Computed values

Task: estimate the r²SCAN+rVV10 result for a shorted capacitor of tetragonal (P4mm) PbTiO3 (001) between SrO-ended SrRuO3(001) electrodes (17 cation planes thick, ending in TiO2, cubic perovskite SrRuO3 strained to fit the film, abrupt single-domain model, with Hf in place of all the outermost cations at its top interface, polarized away from the top interface, planes counted from the interface that the polarization points away from) (remark: not checked against measurements).
Answer: DOS at the Fermi level in cation layer 7 7.3e-07 per eV per cation, DOS at the Fermi level in cation layer 8 6e-06 per eV per cation, DOS at the Fermi level in cation layer 9 8.2e-06 per eV per cation, DOS at the Fermi level in cation layer 10 5.2e-05 per eV per cation, DOS at the Fermi level in cation layer 11 0.00056 per eV per cation and DOS at the Fermi level in cation layer 12 0.00053 per eV per cation

Q: What does r²SCAN+rVV10 give for a tetragonal P4mm PbTiO3(001) ferroelectric capacitor with Pt(001) electrodes under short-circuit boundary conditions (17 cation planes thick, ending in PbO, fcc Pt strained to fit the film, abrupt single-domain model, with Sr in place of all the outermost cations at its top interface, polarized toward the top interface, planes counted from the interface that the polarization points away from) (remark: not checked against measurements)?
A: The DOS at the Fermi level in cation layer 7 is 7.5e-06 per eV per cation, the DOS at the Fermi level in cation layer 8 is 1.2e-05 per eV per cation, the DOS at the Fermi level in cation layer 9 is 3.8e-06 per eV per cation, the DOS at the Fermi level in cation layer 10 is 1.1e-05 per eV per cation, the DOS at the Fermi level in cation layer 11 is 3e-05 per eV per cation and the DOS at the Fermi level in cation layer 12 is 0.00078 per eV per cation.